* bare Cu(111), surface Cu atom (bonded to 9 Cu, and to In of the adsorbate; level with the adsorbate-free surface's top heavy atom; one of 3 alike) beside reacted InCl3 (split into ClIn (on Cu) and 2 × Cl (on Cu)), coverage 1.14 per nm²: RPBE ΔSCF on r2SCAN+rVV10 geometries (remark: its lab check passed, but had no case like this; other products may be lower) Cu 2p3/2 core-level binding energy (CLBE, Fermi-level reference, aligned to one measured peak) 932.90 eV, Cu 2p3/2 core-level shift with respect to the substrate line 0.09 eV
* beta-Ga2O3 (space group C2/m), N on O's site next to a vacancy of O, charge +2, spin 1/2, on the O site with 4 Ga at a mean 2.01 Å and the O site with 3 Ga at a mean 1.87 Å, about C1 symmetry, nucleus: Ga with 3 O at 1.83 to 1.87 Å and 1 N at 1.90 Å, 1.9 Å from the atom with the most spin: HSE06 hybrid DFT e²qQ/h for ⁶⁹Ga 13.0 MHz, asymmetry of the EFG tensor 0.54, spin-up minus spin-down electron count in the atom's Voronoi cell -0.001 electrons, s-orbital spin population in the atom's PAW sphere -0.007 electrons, p-orbital spin population in the atom's PAW sphere -0.009 electrons, d-orbital spin population in the atom's PAW sphere 0.009 electrons
* LiCu2Si (space group No. 225): DFT (PBEsol) (remark: not checked against measurements) ballistic-limit conductance per cross-sectional area, current crossing the (001) plane 0.824 ×10¹⁵ S/m², ballistic-limit conductance per cross-sectional area, current crossing the (110) plane 0.824 ×10¹⁵ S/m², ballistic-limit conductance per cross-sectional area, current crossing the (111) plane 0.844 ×10¹⁵ S/m², ballistic conductance per area, mean over all planes 0.831 ×10¹⁵ S/m²
* rutile TiO2 with 2 Ti replaced by Y and 1 oxygen vacancy in a supercell of 8 formula units, most stable arrangement found, (001)-oriented film, -2% in-plane biaxial strain, C2 symmetry, axes of the ideal rutile cell, a ≤ b, monodomain, clamped-cell response at 0 K: DFT-LDA (remark: the same calculation in r2SCAN+rVV10 missed its lab check; a very soft mode makes the permittivity uncertain normal to the film; the cell is polar, so this may be a frozen ferroelectric's response; its symmetry isn't settled; undoped rutile TiO2 comes out much too soft) minimum principal static relative permittivity 14.7, principal static dielectric constant ε2 (ε1 ≤ ε2 ≤ ε3) 45.1, lower bound on the highest principal static permittivity 57
* Mo(110) clean surface, reaction AlCl3 → AlCl2* + Cl* (dissociative adsorption), cell cross-section 1.12 nm² parallel to the surface: r2SCAN+rVV10 (remark: this method missed its lab check on barriers; no saddle was found; the barrier from the intact adsorbed state is unknown) activation barrier relative to the start of the reaction pathway 0.00 eV
* clean GaN(10-10), N atom (in C4H12NSi; bonded to 2 C and Si, and to Ga of the surface) of reacted SiMe3(NMe2) (split into C4H12NSi (on Ga and N) and CH3 (on Ga)), 1.01 nm⁻² coverage: r2SCAN ΔSCF on r2SCAN+rVV10 geometries (remark: not checked against measurements; other products may be lower) N 1s core-level shift relative to N bonded to 2 C and one Si in gas-phase SiMe3(NMe2) 1.11 eV, initial-state N 1s CLS (ref.: N bonded to 2 C and Si in gas-phase DMATMS) 2.83 eV, final-state (relaxation) part of the N 1s binding-energy shift vs N bound to 2 C and one Si in gaseous (dimethylamino)trimethylsilane -1.72 eV
* diamond cubic Si (space group Fd-3m), interstitial Co, in its lowest form at each charge: HSE06 hybrid DFT (remark: the spin is unsure) formation energy relative to the unstrained crystal at +1.5% hydrostatic volume strain, defect charge 0 -52 meV
* amorphous Al2O3/amorphous InGaZnO4 heterostructure, In atom (bonded to 4 O at 2.08 to 2.29 Å and 1 In at 3.00 Å; 2.0 Å from the defect's centre; 6.0 Å into the amorphous InGaZnO4 from the interface) at an O vacancy (charge 0; 6.4 Å into the amorphous InGaZnO4 from the interface) in a stack: HSE06 ΔSCF (remark: atoms' shifts narrowly missed their lab check; one small model of the interface) indium 3d binding energy minus its average over the interior of the amorphous InGaZnO4 lacking the defect -0.40 eV
* gas-phase insertion pathway from AlCl3 + SiH2 to Al(SiH2Cl)Cl2: CCSD(T)//ωB97X-D3(BJ) enthalpy of reaction at 298 K -162.6 kJ/mol
* amorphous InGaZnO4 (cooled at 3 K/ps), O atom (neighbours Ga at 1.86 Å (which has 4 O), Zn at 1.98 Å (5 O), Ga at 2.09 Å (6 O), In at 2.39 Å (3 O); 3.49 Å from the defect) at an O vacancy (charge 0; the missing O was bonded to 1 In, 1 Ga and 2 Zn; nearest metals In at 1.5 Å, Ga at 1.8 Å, Zn at 2.2 Å, Zn at 2.7 Å and Ga at 3.5 Å): r2SCAN meta-GGA (remark: such values missed their lab check; a learned potential made the glass; includes a lasting rearrangement of the glass) ¹⁷O C_Q 2.99 MHz, asymmetry ηQ of the quadrupole coupling tensor 0.80
* β-Si3N4 (space group P63/m), P on N's site, on the N site with 3 Si neighbours at a mean 1.74 Å, net spin 1 μB at charge +1 and 0 μB at charge 0, in a metastable form at charge +1: r2SCAN meta-GGA (remark: one charge is never the lowest (negative U); from an extrapolated curve; such values missed their lab check) Franck–Condon relaxation energy in charge state +1 after a vertical transition from charge state 0 0.85 eV
* hexagonal layered AlN with the atomic layers fixed flat, pinned to the wurtzite polymorph's (0001) surface mesh, biaxial in-plane strain of -1%: r2SCAN+rVV10 (remark: not checked against measurements) energy relative to the wurtzite film 519.0 meV per formula unit
* amorphous SiO2 film surface with an areal OH density of 4.1/nm², tetrakis(dimethylamido)hafnium adsorbed on a full inhibitor layer of CF3COOH (bound by CF3COOH + OH* → C2O2F3* + H2O; 3.4 per nm²), less one molecule per cell,, cell footprint 1.45 nm²: transition-state theory on r2SCAN+rVV10 (remark: not checked against measurements; one patch of a glass that a learned potential made; the slab has a lower form; with estimated vibrations) log10 of the first-order rate constant for molecular desorption in s⁻¹ at 150 °C 12.1
* monoclinic HfO2 (space group P21/c), Mg on Hf's site next to interstitial H, charge 0, spin 1/2, about C1 symmetry: DD-PBE0 on HSE06 geometries (remark: this charge is never the stable one) integrated spin density summed over all H sites 0.00 electrons, integrated spin density summed over all Hf sites -0.03 electrons, integrated spin density summed over all Mg sites 0.00 electrons, integrated spin density summed over all O sites 1.03 electrons
* amorphous In-Zn-O with In:Zn = 1:3, In atom (bonded to 5 O; 3.49 Å from the defect) at an O vacancy holding one H (charge -1; as H on metal; the missing O was bonded to 1 In and 3 Zn; nearest metals Zn at 1.5 Å, Zn at 2.0 Å, Zn at 2.1 Å, In at 2.1 Å and In at 3.5 Å): r2SCAN meta-GGA (remark: such values missed their lab check, which had only other elements; a learned potential made the glass; it may ionize in a larger cell; metals trap two of the electrons, and in HSE06 such forms are almost never as stable as charge +1) nuclear quadrupole interaction constant C_Q(¹¹⁵In) -162 MHz, asymmetry ηQ of the quadrupole coupling tensor 0.52
* clean Ge(001)-(2×1) apart from the reaction site, reaction C(CH3)3* → H* + CH2C(CH3)2(g) (β-hydride elimination; the group's β H atom goes to a surface Ge atom that is two bonds from its site) at the two atoms of one dimer (Ge-C(CH3)3 and Ge-H), cell cross-section 2.56 nm² parallel to the surface: r2SCAN+rVV10 R(H-Ge) in the transition-state geometry, new bond 1.63 angstrom, R(C-H) in the transition-state geometry, bond broken 1.88 angstrom, transition-state interatomic distance of the Ge–C bond broken in the reaction, smaller of two values 2.34 angstrom, TS bond length of the longer of the two Ge–C bonds that are cleaved 3.08 angstrom, lower bound on the TS imaginary frequency 595 cm^-1
* the reaction Al(CH3)3Cl* + WOCl3* → Al(CH3)2Cl* + WO(CH3)Cl3* on W(110): optB88-vdW//rev-vdW-DF2 (remark: the same calculation in rev-vdW-DF2 missed its lab check; a bond is so stretched that an adsorbate may be little more than its pieces; the barrier may be far too high, as the path may not begin at the reactant's lowest pose; only an estimate, as no saddle converged; further bonds break past the saddle) ΔE‡ from the separately adsorbed reactants 2.95 eV
* alpha-Al2O3 (space group No. 167), Au_{i}, M_tot = 0 μ_B at q = +1, M_tot = 1 μ_B at q = 0, metastable state at q = +1: HISS (remark: one charge is never the lowest (negative U); such values missed their lab check) Franck–Condon relaxation energy in charge state +1 after a vertical transition from charge state 0 1.48 eV, Huang–Rhys factor on the q = +1 potential energy surface, starting from the q = 0 structure 47, energy of the effective phonon mode at charge +1, 1D configuration coordinate for the +1/0 transition 25 meV, Franck–Condon relaxation energy in charge state 0 after a vertical transition from charge state +1 1.60 eV, Huang–Rhys factor on the q = 0 potential energy surface, starting from the q = +1 structure 46, energy of the effective phonon mode at charge 0, 1D configuration coordinate for the +1/0 transition 29 meV
* *CH3CH2CHC → *CH3CHCHC + *H over Ru(0001): r2SCAN+rVV10//rev-vdW-DF2 (remark: the same calculation in rev-vdW-DF2 missed its lab check) forward activation barrier from the adsorbed reactant 0.73 eV
* gaseous FeI2(CO)4, name: tetracarbonyldiiodoiron: B2GP-PLYP-D3(BJ)//ωB97X-D3(BJ) (remark: not checked against measurements) IP_ad (cation rearranges during geometry optimization) 8.17 eV, AEA 2.66 eV
* Rh (space group Fm-3m), H trapped at a vacancy: RPBE on rescaled r2SCAN geometries (remark: not checked against measurements) log₁₀ cv for 50% H trapping at 100 °C (cv in vacancies per host atom) -5.7, log₁₀ cv for 50% H trapping at 400 °C (cv in vacancies per host atom) -3.5, log₁₀ cv for 50% H trapping at 800 °C (cv in vacancies per host atom) -2.4
* Ti2InC MAX phase, structure optimized with r2SCAN: DFT (PBEsol) ballistic-limit conductance per cross-sectional area, current crossing the (0001) plane 0.151 ×10¹⁵ S/m², ballistic-limit conductance per cross-sectional area, current crossing the (10-10) plane 0.462 ×10¹⁵ S/m², ballistic-limit conductance per cross-sectional area, current crossing the (11-20) plane 0.434 ×10¹⁵ S/m², ballistic-limit conductance per cross-sectional area, current crossing the (10-11) plane 0.456 ×10¹⁵ S/m²
* ZrZn (space group Pm-3m): r2SCAN+rVV10//rev-vdW-DF2 (remark: not checked against measurements) formation energy -0.34 eV atom⁻¹
* V adatom on Al/V-terminated D022 Al3V(112), ideal bulk-truncated surface: DFT (PBEsol) (remark: not checked against measurements; its lowest form is V on Al's site plus Al adatom; uses lower magnetic states in which it wasn't relaxed; this ideal face wouldn't be stable in equilibrium) effective formation energy for the stoichiometric composition of the bulk at 300 °C, relative to that bulk 1.67 eV
* gaseous NiF(acac), name: (acetylacetonato)fluoronickel: ωB97M-V without VV10//ωB97X-D3(BJ) (remark: not checked against measurements) electronic contribution to the mean static polarizability 14.0 Å³
* amorphous In-Ga-Zn oxide (In:Ga:Zn = 1:4:1), In atom (with a share of the trapped electrons; neighbours O at 2.13, 2.18, 2.20 and 2.26 Å; nearest metal Ga at 2.65 Å; 4.54 Å from the defect) at interstitial H (charge -1; as a hydroxyl; nearest metals Ga at 2.4 Å, In at 2.4 Å, Ga at 2.6 Å, Ga at 2.7 Å and Ga at 3.3 Å): r2SCAN meta-GGA (remark: a learned potential made the glass; metals trap two of the electrons, and in HSE06 such forms are almost never as stable as charge +1; includes a lasting rearrangement of the glass) increase in s-electron count within the atomic sphere relative to the same atom without the defect 0.10
* gaseous Si(NH2)(NMe2)3, name: aminotris(dimethylamino)silane: ωB97X-D3(BJ) zero-point energy 7.537 eV
* CaSi (space group Cmcm), jump of one host Ca atom into a neighboring Ca vacancy, 3.55 Å jump with fractional vector 0, 0.28, -0.5: LAK + a wind-force scattering model (remark: the same calculation in r2SCAN missed its lab check; the calculated sign isn't robust) electron-wind coefficient K = Z*_wind ρ for current along the jump (negative for a push along the electron flow) 95 μΩ cm
* electron-attachment-induced OH loss from gas-phase TaCl(OH) giving TaCl⁻: B2GP-PLYP-D3(BJ)//ωB97X-D3(BJ) (remark: not checked against measurements; includes a large, rough spin-orbit shift; a ground state's spin is unsure) thermodynamic threshold (T = 0 K) 4.52 eV
* gas-phase reaction Se(vinyl)2 → Se(vinyl) + vinyl: ωB97M(2)//PBE0-D3(BJ) (remark: not checked against measurements) bond-breaking enthalpy at 298 K 307.0 kJ/mol
* reaction of adsorbed Al(N(CH3)2)3 with adsorbed RhF6 to give adsorbed Al(N(CH3)2)3F and RhF5 on the Al/Rh-terminated (110) surface of RhAl: harmonic transition-state theory on RPBE//rev-vdW-DF2 (remark: the path may rise further; only an estimate, as no saddle converged; further bonds break past the saddle) log10 of the backward rate constant in site⁻¹ s⁻¹ at 300 °C and unit coverages -13.2
* solid Ir(C6H8)(C5H4Me) (C6H8 has SMILES C1=CCCC=C1), P21/c molecular crystal with 4 formula units in the primitive unit cell: r2SCAN+rVV10//rev-vdW-DF2 (remark: the same calculation in rev-vdW-DF2 missed its lab check on differences between like compounds; melting and decomposition are ignored) log10 of the 25 °C saturation vapor pressure in Pa -1.4, log10 of the 75 °C saturation vapor pressure in Pa 1.2, log10 of the 125 °C saturation vapor pressure in Pa 3.1, solid–vapour equilibrium temperature at 1 Torr 372 K